Relaxed structures from a DFT study of interstitial F at the Σ5 (210)[001] symmetric tilt grain boundary in fluorite NiSi2

They can include metastable forms and reference structures, such as a clean host or a free molecule. Learned potentials proposed many of the starting structures, and made any amorphous part.

A slab (FNi84Si168), relaxed in r2SCAN with the first 42 atoms held:
253
Lattice="10.7722 0 0 5.3861 12.0437 0 0 0 38.74" pbc="T T F"
Si 4.012 5.509 17.195
Si 6.872 5.541 17.186
Si 9.374 5.605 17.165
Si 12.158 5.59 17.237
Si 12.091 11.531 17.195
Si 6.681 11.626 17.165
Si 9.465 11.612 17.237
Si 14.951 11.562 17.186
Ni 5.518 3.776 17.561
Ni 10.69 3.77 17.592
Ni 7.997 9.792 17.592
Ni 13.597 9.798 17.561
Si 9.658 1.778 18.172
Si 6.965 7.8 18.172
Si 6.601 1.78 18.279
Si 3.908 7.803 18.279
Si 2.777 2.06 18.673
Si 10.856 8.082 18.673
Si 12.164 4.05 19.293
Si 4.039 4.059 19.288
Ni 2.717 5.968 19.281
Si 9.471 10.072 19.293
Si 12.118 10.081 19.288
Ni 10.796 11.989 19.281
Si 9.286 4.133 19.361
Si 6.593 10.155 19.361
Si 6.804 3.947 19.474
Si 14.883 9.969 19.474
Ni 10.624 0.05 19.753
Ni 7.931 6.073 19.753
Si 1.223 1.742 20.458
Si 4.324 1.721 20.476
Ni 6.716 1.801 20.549
Si 9.167 1.834 20.487
Si 12.403 7.743 20.476
Ni 4.023 7.823 20.549
Si 9.302 7.764 20.458
Si 6.474 7.856 20.487
Ni 10.736 3.636 21.116
Ni 8.043 9.658 21.116
Ni 5.267 3.76 21.173
Ni 13.346 9.782 21.173
F 6.749 4.738 6.132
Si 9.353 1.727 6.462
Si 9.57 7.676 6.474
Si 7.23 8.057 6.705
Si 11.704 2.152 6.819
Ni 10.726 0.031 7.132
Ni 8.296 5.917 7.063
Si 6.24 3.801 7.414
Si 9.755 4.057 7.482
Ni 8.895 9.59 7.518
Si 6.742 10.3 7.538
Si 12.285 10.144 7.568
Si 14.754 10.224 7.562
Si 3.885 4.2 7.661
Ni 12.22 4.178 7.729
Ni 7.882 2.352 8.114
Ni 10.957 8.303 8.157
Ni 5.407 8.414 8.155
Ni 2.767 2.249 8.261
Si 6.611 0.417 8.529
Si 12.214 6.412 8.561
Si 4.031 6.583 8.594
Si 4.1 0.453 8.655
Si 6.793 6.579 8.735
Si 1.37 0.552 8.799
Si 9.316 0.597 8.775
Si 9.51 6.571 8.809
Ni 5.429 4.838 9.395
Ni 10.74 4.769 9.523
Ni 8.072 10.83 9.468
Ni 13.484 10.834 9.514
Si 9.459 9.017 9.776
Si 1.373 3.014 9.91
Si 4.095 2.974 9.929
Si 9.35 2.976 9.871
Si 4.06 9.01 9.906
Si 6.743 9.016 9.928
Si 12.153 9.014 9.931
Si 6.731 3.007 9.96
Ni 13.487 7.185 10.492
Ni 5.432 1.175 10.553
Ni 10.745 1.209 10.563
Ni 8.098 7.23 10.577
Si 4.071 5.437 11.127
Si 6.748 5.434 11.143
Si 9.459 11.45 11.138
Si 9.43 5.43 11.19
Si 12.155 5.421 11.153
Si 6.721 11.446 11.158
Si 12.121 11.442 11.179
Si 14.823 11.453 11.194
Ni 2.756 3.625 11.77
Ni 8.085 3.624 11.766
Ni 5.388 9.627 11.757
Ni 10.78 9.636 11.762
Si 1.357 1.844 12.306
Si 4.075 1.8 12.319
Si 6.753 1.803 12.319
Si 9.424 1.826 12.333
Si 4.042 7.816 12.288
Si 6.752 7.845 12.332
Si 12.145 7.825 12.279
Si 9.441 7.857 12.327
Ni 2.704 0.04 12.942
Ni 5.396 6.051 12.949
Ni 8.081 0.026 12.986
Ni 10.81 6.063 12.966
Si 6.732 4.251 13.528
Si 9.458 4.267 13.522
Si 6.757 10.277 13.517
Si 14.815 10.268 13.529
Si 4.062 4.246 13.58
Si 12.152 4.258 13.56
Si 9.435 10.275 13.557
Si 12.122 10.264 13.572
Ni 5.413 2.421 14.094
Ni 10.784 2.454 14.092
Ni 13.481 8.441 14.07
Ni 8.085 8.471 14.11
Si 1.377 0.689 14.747
Si 9.431 0.663 14.741
Si 4.061 6.666 14.74
Si 6.732 6.683 14.732
Si 9.462 6.712 14.748
Si 6.753 0.642 14.764
Si 4.034 0.67 14.77
Si 12.121 6.694 14.784
Ni 8.097 4.906 15.273
Ni 5.405 10.926 15.277
Ni 2.705 4.896 15.371
Ni 10.774 10.916 15.367
Si 4.079 3.055 15.945
Si 6.776 3.056 15.862
Si 9.424 3.099 15.856
Si 4.076 9.076 15.852
Si 6.729 9.118 15.86
Si 12.157 9.075 15.938
Si 12.106 3.087 15.954
Si 9.411 9.107 15.958
Ni 2.689 1.305 16.553
Ni 8.101 1.273 16.565
Ni 5.4 7.293 16.557
Ni 10.767 7.327 16.558
Si 12.156 5.449 21.507
Si 4.002 5.647 21.487
Si 9.463 11.471 21.507
Si 12.081 11.67 21.487
Si 9.383 5.472 21.585
Si 6.69 11.493 21.585
Si 6.712 5.464 21.665
Si 14.79 11.486 21.666
Ni 2.715 1.215 22.196
Ni 10.794 7.237 22.196
Ni 8.157 1.229 22.425
Ni 5.464 7.251 22.425
Si 1.355 3.011 22.843
Si 6.721 3.005 22.783
Si 9.434 9.033 22.842
Si 14.8 9.027 22.783
Si 4.015 3.033 22.876
Si 9.462 3.027 22.933
Si 6.769 9.049 22.933
Si 12.094 9.055 22.876
Ni 8.103 4.832 23.442
Ni 2.671 4.868 23.364
Ni 5.41 10.854 23.442
Ni 10.75 10.889 23.364
Si 1.387 0.597 24.016
Si 4.037 0.62 24.006
Si 9.467 6.619 24.016
Si 12.116 6.642 24.007
Si 6.735 0.592 24.078
Si 9.472 0.592 24.11
Si 4.042 6.614 24.078
Si 6.779 6.614 24.11
Ni 5.385 2.395 24.643
Ni 13.465 8.417 24.643
Ni 10.849 2.39 24.69
Ni 8.156 8.411 24.69
Si 4.047 4.214 25.195
Si 6.737 4.182 25.231
Si 9.459 4.192 25.241
Si 12.159 4.22 25.22
Si 6.766 10.214 25.241
Si 9.466 10.242 25.22
Si 12.126 10.236 25.195
Si 14.817 10.204 25.231
Ni 10.801 6.005 25.79
Ni 8.108 12.027 25.79
Ni 5.391 5.979 25.869
Ni 13.47 12.001 25.869
Si 4.07 1.771 26.445
Si 12.149 7.792 26.445
Si 1.393 1.758 26.468
Si 6.735 1.777 26.458
Si 9.441 1.757 26.451
Si 4.042 7.799 26.458
Si 6.748 7.779 26.451
Si 9.472 7.78 26.468
Ni 2.744 3.578 27.003
Ni 8.094 3.552 27.009
Ni 5.401 9.574 27.009
Ni 10.823 9.6 27.003
Si 9.421 5.382 27.587
Si 12.16 5.387 27.581
Si 6.728 11.404 27.587
Si 9.467 11.409 27.581
Si 6.746 5.34 27.677
Si 4.066 5.364 27.678
Si 12.146 11.386 27.678
Si 14.825 11.362 27.677
Ni 10.782 1.122 28.191
Ni 5.407 1.16 28.22
Ni 8.089 7.143 28.191
Ni 13.485 7.182 28.22
Si 1.334 2.938 28.802
Si 9.414 8.959 28.802
Si 4.049 2.945 28.889
Si 9.449 2.914 28.853
Si 6.756 8.936 28.853
Si 12.128 8.967 28.889
Si 6.768 2.968 28.96
Si 4.075 8.99 28.96
Ni 10.785 4.753 29.221
Ni 8.092 10.775 29.221
Ni 5.399 4.744 29.411
Ni 13.479 10.766 29.411
Si 3.982 0.491 29.995
Si 6.823 0.531 30.021
Si 12.061 6.513 29.995
Si 4.129 6.553 30.021
Si 9.496 0.492 30.105
Si 6.802 6.514 30.105
Si 1.236 0.384 30.211
Si 9.315 6.405 30.211
Ni 2.579 2.255 30.549
Ni 10.658 8.276 30.549
Ni 8.19 2.324 30.626
Ni 5.497 8.346 30.626
Si 9.594 4.101 31.179
Si 12.04 4.115 31.161
Si 6.901 10.123 31.179
Si 9.347 10.137 31.161
Si 4.045 4.041 31.254
Si 12.124 10.063 31.254
Ni 2.697 5.904 31.626
Ni 10.777 11.926 31.626
Si 6.526 1.872 32.075
Si 3.833 7.894 32.075
Si 4.153 1.776 32.236
Si 12.232 7.798 32.236

A slab (FNi84Si168), relaxed in r2SCAN with the first 42 atoms held:
253
Lattice="10.7722 0 0 5.3861 12.0437 0 0 0 38.74" pbc="T T F"
Si 4.012 5.509 17.195
Si 6.872 5.541 17.186
Si 9.374 5.605 17.165
Si 12.158 5.59 17.237
Si 12.091 11.531 17.195
Si 6.681 11.626 17.165
Si 9.465 11.612 17.237
Si 14.951 11.562 17.186
Ni 5.518 3.776 17.561
Ni 10.69 3.77 17.592
Ni 7.997 9.792 17.592
Ni 13.597 9.798 17.561
Si 9.658 1.778 18.172
Si 6.965 7.8 18.172
Si 6.601 1.78 18.279
Si 3.908 7.803 18.279
Si 2.777 2.06 18.673
Si 10.856 8.082 18.673
Si 12.164 4.05 19.293
Si 4.039 4.059 19.288
Ni 2.717 5.968 19.281
Si 9.471 10.072 19.293
Si 12.118 10.081 19.288
Ni 10.796 11.989 19.281
Si 9.286 4.133 19.361
Si 6.593 10.155 19.361
Si 6.804 3.947 19.474
Si 14.883 9.969 19.474
Ni 10.624 0.05 19.753
Ni 7.931 6.073 19.753
Si 1.223 1.742 20.458
Si 4.324 1.721 20.476
Ni 6.716 1.801 20.549
Si 9.167 1.834 20.487
Si 12.403 7.743 20.476
Ni 4.023 7.823 20.549
Si 9.302 7.764 20.458
Si 6.474 7.856 20.487
Ni 10.736 3.636 21.116
Ni 8.043 9.658 21.116
Ni 5.267 3.76 21.173
Ni 13.346 9.782 21.173
Si 9.517 1.738 6.507
Si 6.821 7.758 6.506
Si 1.121 2.016 6.762
Si 9.196 8.043 6.765
Ni 8.137 5.954 7.136
Ni 5.445 11.974 7.136
Si 9.698 4.137 7.478
Si 6.624 4.196 7.548
Si 7.007 10.157 7.477
Si 14.701 10.218 7.548
Si 4.1 4.177 7.63
Si 12.178 10.2 7.631
Ni 12.171 4.109 7.697
Ni 9.484 10.134 7.699
Ni 8.037 2.371 8.142
Ni 5.342 8.393 8.142
Ni 2.886 2.254 8.202
Ni 10.965 8.275 8.202
Si 12.219 6.391 8.549
Si 4.14 0.371 8.55
Si 6.697 0.512 8.59
Si 4.003 6.533 8.589
Si 1.442 0.541 8.798
Si 9.409 0.557 8.764
Si 6.715 6.58 8.764
Si 9.52 6.562 8.798
Ni 5.394 4.84 9.512
Ni 10.762 4.782 9.516
Ni 8.069 10.804 9.515
Ni 13.472 10.861 9.512
Si 1.409 3.006 9.841
Si 9.489 9.029 9.842
Si 6.738 3.007 9.899
Si 9.412 2.984 9.894
Si 4.044 9.029 9.899
Si 6.718 9.006 9.893
Si 4.093 2.992 9.951
Si 12.172 9.013 9.951
Ni 5.423 1.169 10.507
Ni 13.502 7.191 10.507
Ni 10.792 1.21 10.558
Ni 8.099 7.232 10.558
Si 4.044 5.434 11.184
Si 6.76 5.442 11.184
Si 9.428 5.427 11.175
Si 12.161 5.43 11.154
Si 6.735 11.449 11.174
Si 9.467 11.451 11.154
Si 12.123 11.456 11.184
Si 14.839 11.464 11.184
Ni 8.085 3.613 11.747
Ni 5.392 9.634 11.747
Ni 2.723 3.621 11.784
Ni 10.802 9.643 11.785
Si 1.362 1.84 12.322
Si 4.072 1.803 12.291
Si 6.748 1.801 12.296
Si 9.443 1.827 12.322
Si 4.055 7.823 12.296
Si 6.75 7.849 12.322
Si 12.151 7.825 12.291
Si 9.441 7.862 12.322
Ni 2.72 0.043 12.957
Ni 8.093 0.036 12.977
Ni 5.399 6.058 12.977
Ni 10.799 6.064 12.957
Si 6.737 4.249 13.523
Si 9.454 4.261 13.517
Si 6.761 10.283 13.517
Si 14.816 10.271 13.523
Si 4.057 4.248 13.581
Si 12.136 4.256 13.565
Si 9.443 10.278 13.565
Si 12.137 10.27 13.581
Ni 5.41 2.419 14.076
Ni 10.777 2.452 14.103
Ni 13.489 8.441 14.076
Ni 8.084 8.474 14.102
Si 1.379 0.691 14.746
Si 9.43 0.666 14.745
Si 6.737 6.688 14.745
Si 9.458 6.713 14.747
Si 6.757 0.647 14.755
Si 4.039 0.672 14.777
Si 4.064 6.669 14.755
Si 12.119 6.694 14.777
Ni 8.098 4.904 15.271
Ni 5.405 10.926 15.271
Ni 2.702 4.898 15.369
Ni 10.781 10.919 15.369
Si 4.079 3.054 15.94
Si 6.773 3.056 15.856
Si 9.422 3.098 15.859
Si 4.08 9.078 15.856
Si 6.729 9.12 15.859
Si 12.159 9.076 15.94
Si 12.105 3.088 15.955
Si 9.412 9.11 15.955
Ni 2.688 1.305 16.555
Ni 8.096 1.273 16.565
Ni 5.403 7.295 16.565
Ni 10.767 7.327 16.555
Si 12.157 5.449 21.508
Si 4.002 5.647 21.489
Si 9.463 11.471 21.507
Si 12.082 11.67 21.487
Si 9.384 5.471 21.585
Si 6.691 11.494 21.582
Si 6.712 5.464 21.667
Si 14.79 11.487 21.661
Ni 2.716 1.216 22.195
Ni 10.795 7.237 22.197
Ni 8.157 1.23 22.424
Ni 5.463 7.251 22.425
Si 1.356 3.01 22.843
Si 6.722 3.006 22.784
Si 9.434 9.033 22.842
Si 14.8 9.027 22.784
Si 4.016 3.033 22.877
Si 9.464 3.026 22.934
Si 6.77 9.048 22.932
Si 12.095 9.054 22.877
Ni 8.106 4.832 23.443
Ni 2.672 4.866 23.366
Ni 5.411 10.857 23.432
Ni 10.75 10.889 23.364
Si 1.39 0.595 24.015
Si 4.038 0.622 24.006
Si 9.47 6.617 24.019
Si 12.116 6.64 24.009
Si 6.736 0.592 24.077
Si 9.473 0.591 24.108
Si 4.044 6.611 24.078
Si 6.78 6.612 24.107
Ni 5.388 2.396 24.645
Ni 13.464 8.414 24.648
Ni 10.851 2.386 24.692
Ni 8.156 8.409 24.688
Si 4.049 4.213 25.197
Si 6.741 4.18 25.233
Si 9.463 4.189 25.242
Si 12.16 4.218 25.223
Si 6.769 10.217 25.229
Si 9.466 10.239 25.222
Si 12.125 10.235 25.194
Si 14.816 10.206 25.219
Ni 10.805 6.002 25.795
Ni 8.11 12.027 25.789
Ni 5.395 5.978 25.867
Ni 13.471 11.999 25.868
Si 4.071 1.769 26.446
Si 1.394 1.756 26.471
Si 6.736 1.774 26.459
Si 9.447 1.752 26.453
Si 4.045 7.796 26.462
Si 6.753 7.777 26.45
Si 9.474 7.778 26.465
Si 12.151 7.789 26.451
Ni 8.101 3.545 27.008
Ni 2.745 3.575 27.004
Ni 5.403 9.581 26.983
Ni 10.82 9.596 27.003
Si 9.426 5.378 27.589
Si 12.167 5.387 27.588
Si 6.732 11.399 27.586
Si 9.466 11.406 27.58
Si 6.752 5.335 27.673
Si 4.073 5.358 27.677
Si 12.143 11.382 27.676
Si 14.826 11.362 27.674
Ni 10.786 1.116 28.198
Ni 5.406 1.154 28.221
Ni 8.098 7.137 28.192
Ni 13.494 7.177 28.234
Si 1.337 2.938 28.804
Si 6.753 8.931 28.823
Si 9.423 8.947 28.818
Si 4.048 2.938 28.892
Si 9.453 2.914 28.857
Si 4.07 8.994 28.918
Si 12.129 8.967 28.884
Si 6.774 2.958 28.952
Ni 10.791 4.757 29.227
Ni 8.092 10.76 29.22
Ni 5.41 4.729 29.402
Ni 13.477 10.764 29.407
Si 3.976 0.481 29.993
Si 6.822 0.527 30.024
Si 4.15 6.525 30.047
Si 12.067 6.523 30.006
Si 9.491 0.486 30.103
Si 6.795 6.521 30.1
Si 1.232 0.369 30.224
Si 9.327 6.415 30.208
Ni 2.572 2.241 30.551
Ni 8.19 2.322 30.627
Ni 5.46 8.344 30.58
Ni 10.68 8.283 30.564
Si 9.588 4.104 31.18
Si 12.033 4.1 31.165
Si 6.884 10.088 31.16
Si 9.339 10.137 31.175
Si 4.057 4.03 31.258
Si 12.113 10.072 31.255
Ni 2.695 5.877 31.619
Ni 10.77 11.933 31.626
Si 6.511 1.888 32.066
Si 3.872 7.9 32.136
Si 4.138 1.765 32.246
Si 12.239 7.782 32.262
F 4.448 7.777 33.63

A slab (FNi84Si168), relaxed in r2SCAN with the first 42 atoms held:
253
Lattice="10.7722 0 0 5.3861 12.0437 0 0 0 38.74" pbc="T T F"
Si 4.012 5.509 17.195
Si 6.872 5.541 17.186
Si 9.374 5.605 17.165
Si 12.158 5.59 17.237
Si 12.091 11.531 17.195
Si 6.681 11.626 17.165
Si 9.465 11.612 17.237
Si 14.951 11.562 17.186
Ni 5.518 3.776 17.561
Ni 10.69 3.77 17.592
Ni 7.997 9.792 17.592
Ni 13.597 9.798 17.561
Si 9.658 1.778 18.172
Si 6.965 7.8 18.172
Si 6.601 1.78 18.279
Si 3.908 7.803 18.279
Si 2.777 2.06 18.673
Si 10.856 8.082 18.673
Si 12.164 4.05 19.293
Si 4.039 4.059 19.288
Ni 2.717 5.968 19.281
Si 9.471 10.072 19.293
Si 12.118 10.081 19.288
Ni 10.796 11.989 19.281
Si 9.286 4.133 19.361
Si 6.593 10.155 19.361
Si 6.804 3.947 19.474
Si 14.883 9.969 19.474
Ni 10.624 0.05 19.753
Ni 7.931 6.073 19.753
Si 1.223 1.742 20.458
Si 4.324 1.721 20.476
Ni 6.716 1.801 20.549
Si 9.167 1.834 20.487
Si 12.403 7.743 20.476
Ni 4.023 7.823 20.549
Si 9.302 7.764 20.458
Si 6.474 7.856 20.487
Ni 10.736 3.636 21.116
Ni 8.043 9.658 21.116
Ni 5.267 3.76 21.173
Ni 13.346 9.782 21.173
Si 9.519 1.74 6.508
Si 6.824 7.762 6.508
Si 1.123 2.018 6.763
Si 9.199 8.042 6.764
Ni 8.138 5.955 7.137
Ni 5.446 11.976 7.137
Si 9.698 4.138 7.479
Si 6.624 4.197 7.548
Si 7.006 10.159 7.478
Si 14.703 10.219 7.548
Si 4.102 4.178 7.63
Si 12.18 10.2 7.63
Ni 12.172 4.111 7.698
Ni 9.483 10.135 7.699
Ni 8.037 2.372 8.143
Ni 5.343 8.394 8.143
Ni 2.888 2.255 8.202
Ni 10.967 8.276 8.202
Si 4.141 0.371 8.55
Si 12.22 6.392 8.549
Si 6.698 0.513 8.59
Si 4.004 6.534 8.59
Si 1.442 0.543 8.798
Si 9.409 0.559 8.765
Si 6.715 6.581 8.765
Si 9.521 6.564 8.798
Ni 5.394 4.841 9.513
Ni 10.763 4.783 9.516
Ni 8.07 10.805 9.515
Ni 13.473 10.863 9.513
Si 1.41 3.008 9.841
Si 9.489 9.03 9.841
Si 6.738 3.008 9.899
Si 9.412 2.986 9.895
Si 4.044 9.03 9.899
Si 6.719 9.007 9.894
Si 4.094 2.993 9.952
Si 12.173 9.014 9.952
Ni 5.423 1.17 10.507
Ni 13.502 7.192 10.507
Ni 10.793 1.211 10.558
Ni 8.1 7.233 10.558
Si 4.044 5.435 11.185
Si 6.761 5.444 11.185
Si 9.428 5.428 11.175
Si 12.161 5.431 11.155
Si 6.735 11.45 11.175
Si 9.468 11.452 11.155
Si 12.124 11.457 11.185
Si 14.84 11.466 11.184
Ni 8.085 3.614 11.748
Ni 5.392 9.636 11.747
Ni 2.723 3.622 11.784
Ni 10.803 9.644 11.784
Si 1.363 1.841 12.322
Si 4.072 1.804 12.291
Si 6.748 1.802 12.296
Si 9.443 1.828 12.323
Si 4.055 7.824 12.296
Si 6.75 7.85 12.322
Si 12.151 7.826 12.291
Si 9.442 7.863 12.322
Ni 2.72 0.043 12.957
Ni 8.093 0.037 12.978
Ni 5.4 6.059 12.978
Ni 10.799 6.066 12.958
Si 6.737 4.25 13.523
Si 9.455 4.262 13.517
Si 6.762 10.284 13.517
Si 14.816 10.271 13.523
Si 4.058 4.249 13.581
Si 12.137 4.256 13.565
Si 9.444 10.278 13.565
Si 12.137 10.271 13.581
Ni 5.41 2.42 14.076
Ni 10.777 2.453 14.103
Ni 13.489 8.441 14.076
Ni 8.084 8.474 14.103
Si 1.378 0.692 14.747
Si 9.43 0.667 14.745
Si 6.737 6.688 14.745
Si 9.458 6.714 14.747
Si 6.757 0.647 14.755
Si 4.04 0.673 14.777
Si 4.064 6.669 14.756
Si 12.119 6.695 14.778
Ni 8.098 4.905 15.272
Ni 5.404 10.927 15.271
Ni 2.702 4.898 15.37
Ni 10.781 10.92 15.369
Si 4.08 3.054 15.94
Si 6.773 3.056 15.856
Si 9.422 3.098 15.859
Si 4.08 9.078 15.856
Si 6.729 9.12 15.859
Si 12.159 9.076 15.94
Si 12.106 3.088 15.955
Si 9.413 9.11 15.955
Ni 2.688 1.305 16.555
Ni 8.096 1.273 16.565
Ni 5.403 7.295 16.565
Ni 10.767 7.327 16.556
Si 12.157 5.449 21.506
Si 4 5.647 21.487
Si 9.463 11.47 21.505
Si 12.081 11.669 21.484
Si 9.383 5.471 21.585
Si 6.693 11.494 21.582
Si 6.713 5.464 21.665
Si 14.788 11.487 21.662
Ni 2.718 1.217 22.194
Ni 10.794 7.231 22.216
Ni 8.155 1.232 22.423
Ni 5.464 7.248 22.424
Si 1.357 3.013 22.84
Si 6.721 3.008 22.785
Si 9.434 9.035 22.84
Si 14.801 9.023 22.781
Si 4.016 3.036 22.878
Si 9.462 3.03 22.932
Si 6.771 9.046 22.928
Si 12.095 9.054 22.877
Ni 8.105 4.834 23.442
Ni 2.669 4.868 23.363
Ni 5.412 10.851 23.432
Ni 10.752 10.893 23.361
Si 1.386 0.596 24.006
Si 4.038 0.624 24.003
Si 9.473 6.61 24.043
Si 12.116 6.632 24.034
Si 6.734 0.597 24.075
Si 9.478 0.591 24.098
Si 4.042 6.612 24.076
Si 6.779 6.613 24.108
Ni 13.467 8.415 24.643
Ni 5.383 2.404 24.652
Ni 10.85 2.389 24.683
Ni 8.156 8.411 24.683
Si 4.036 4.219 25.203
Si 6.748 4.187 25.238
Si 9.466 4.193 25.24
Si 12.159 4.217 25.225
Si 6.763 10.212 25.233
Si 9.464 10.242 25.212
Si 12.133 10.238 25.186
Si 14.82 10.203 25.221
Ni 10.81 5.986 25.846
Ni 8.101 12.026 25.778
Ni 5.39 5.977 25.872
Ni 13.48 12.004 25.855
Si 4.059 1.774 26.443
Si 6.753 1.783 26.447
Si 9.448 1.756 26.441
Si 6.753 7.779 26.445
Si 12.15 7.791 26.448
Si 1.39 1.756 26.461
Si 4.035 7.791 26.462
Si 9.482 7.786 26.454
Ni 2.722 3.583 27.014
Ni 8.119 3.559 27.012
Ni 5.395 9.57 27
Ni 10.829 9.608 26.991
Si 6.73 11.4 27.579
Si 9.473 11.417 27.558
Si 4.056 5.367 27.675
Si 6.763 5.351 27.668
Si 9.456 5.364 27.656
Si 12.129 5.357 27.675
Si 12.158 11.387 27.661
Si 14.824 11.361 27.669
Ni 10.78 1.114 28.18
Ni 5.421 1.157 28.192
Ni 8.11 7.157 28.172
Ni 13.469 7.173 28.224
Si 1.319 2.907 28.827
Si 6.778 8.959 28.823
Si 9.43 8.978 28.789
Si 9.447 2.882 28.861
Si 4.083 2.954 28.855
Si 6.758 2.97 28.926
Si 4.076 8.993 28.949
Si 12.131 8.972 28.88
Ni 8.113 10.79 29.206
Ni 10.77 4.707 29.429
Ni 5.407 4.757 29.394
Ni 13.478 10.765 29.405
Si 4.042 0.467 29.985
Si 6.781 0.504 30.012
Si 12.06 6.54 30.034
Si 4.178 6.591 29.994
Si 9.488 0.49 30.101
Si 6.815 6.528 30.089
Si 1.246 0.402 30.205
Si 9.313 6.507 30.152
Ni 2.66 2.237 30.485
Ni 8.116 2.294 30.594
Ni 10.67 8.309 30.553
Ni 5.533 8.381 30.597
Si 9.174 4.212 31.063
Si 4.069 4.051 31.246
Si 12.255 4.123 31.179
Si 9.339 10.14 31.167
Si 6.91 10.151 31.161
Si 12.155 10.067 31.262
Ni 2.78 5.976 31.601
Ni 10.784 11.89 31.66
Si 6.561 1.776 32.134
Si 3.876 7.964 32.053
Si 4.162 1.765 32.214
Si 12.267 7.809 32.239
F 11.574 3.703 32.586
